Computed values

[DD-r2SCANH] ordered In₀.₂₅Ga₀.₇₅P₀.₅As₀.₅ (Pmm2), neutral P-site vacancy (VP) (next to 2 Ga and 2 In), calculated in a cell of 32 atoms (remark: doubtful): M_tot per cell = 0.500 μB, largest local spin magnetic moment μ_spin = 0.071 μB
[r2SCAN+rVV10] beta-cristobalite SiO2 (I-42d), Pd substituting for Si, 1 in 16: M_tot per cell = 2 μB, largest local spin magnetic moment μ_spin = 0.834 μB
[HSE06] Ni5 Si1 (P6̄2m), Mn replacing Ni (MnNi) (next to 9 Ni and 3 Si), 1 of 30 replaced (remark: doubtful): M_tot per cell = 21.45 μB
[r2SCAN+rVV10] Ga4N3P (Pmn21), neutral Ga vacancy (site 3 of 3), 32-atom cell: M_tot per cell = 3 μB, largest local spin magnetic moment μ_spin = 0.605 μB
[vdW-DF-C09] Ba2TiSnO6 (Fm-3m), neutral H interstitial, 40-atom cell (remark: doubtful: the moment doesn't fit the electron count, so bands are partly filled on this k-mesh): M_tot per cell = 0.840 μB, largest local spin magnetic moment μ_spin = 0.448 μB
[optPBE-vdW] ordered BaZr₀.₅Ti₀.₅N₂ (P4mm), neutral N-site vacancy (VN) (next to 1 Ti), calculated in a cell of 32 atoms (remark: doubtful): M_tot per cell = 0.408 μB, largest local spin magnetic moment μ_spin = 0.063 μB
[r2SCAN+rVV10] Cs2TiSb2 (Ibam), neutral Cs interstitial, 30-atom cell: M_tot per cell = 1 μB, largest local spin magnetic moment μ_spin = 0.605 μB
[LDA] Ba2 Ir1 O4 (P4/mmm), neutral Ba-site vacancy (VBa), calculated in a cell of 28 atoms (remark: not the ground state): M_tot per cell = 9.97 μB, largest local spin magnetic moment μ_spin = 1.238 μB
[r2SCAN] Ba1 Fe1 H8 Mg2 (P3̄m1), neutral H-site vacancy (VH) (1-fold site), calculated in a cell of 36 atoms: M_tot per cell = 1 μB, largest local spin magnetic moment μ_spin = 0.422 μB
[r2SCAN] Al1 In1 Mg1 Te4 (I4̄), Ti replacing In (TiIn), 1 of 5 replaced: M_tot per cell = 1.012 μB, largest local spin magnetic moment μ_spin = 0.931 μB
[mBEEF] ordered Sr₀.₇₅Ca₀.₂₅O (Pm3̄m), As replacing O (AsO) (next to 2 Ca and 4 Sr), 1 of 16 replaced: M_tot per cell = 0.998 μB, largest local spin magnetic moment μ_spin = 0.362 μB
[PBEsol] Cs2LiPO4 (Cmc21), Mg substituting for Li, 1 in 4: M_tot per cell = 1 μB, largest local spin magnetic moment μ_spin = 0.045 μB
[PBEsol] Ac1 Na1 Te2 (R3̄m), neutral Ac interstitial (Acᵢ), calculated in a cell of 28 atoms (remark: doubtful): M_tot per cell = 0.096 μB, largest local spin magnetic moment μ_spin = 0.007 μB
[TM] K3 Na3 Pt3 Sb1 Te5 (P1), widely separated impurity pair: M_tot per cell = 1.986 μB, largest local spin magnetic moment μ_spin = 0.206 μB
[LDA] F4 K1 Mn1 (P2₁/c), neutral K interstitial (Kᵢ), calculated in a cell of 24 atoms: M_tot per cell = 17 μB, largest local spin magnetic moment μ_spin = 4.079 μB
[TPSS] wurtzite BeO (P6₃mc), P replacing O (PO), doped with 6.25% phosphorus: M_tot per cell = 1 μB, largest local spin magnetic moment μ_spin = 0.338 μB